Simulation summary

Task: estimate the PBEsol result for VZrCSi (P-3m1, trigonal) (at the lattice parameters of TiVCSi).
Answer: electrical resistivity at 300 K 18.4 micro-ohm cm

Task: estimate the HSE06+BSE result for KNaH2 (R3m, rhombohedral).
Answer: binding energy E_bind of the lowest momentum-direct exciton 1.289 eV, lowest dipole-allowed exciton energy 3.437 eV and refractive index at 589 nm including excitonic effects 2.091

Q: What does r2SCAN give for Ag3LiCs2Cl4I2 (P1, triclinic) (remark: doubtful)?
A: The hole conductivity effective mass (directional harmonic mean) is 2.226 m0.

Q: What does r2SCAN give for MgSn4SeTe4 (I4mm) (remark: without LO-TO splitting)?
A: The highest Γ-point phonon frequency is 201 cm-1.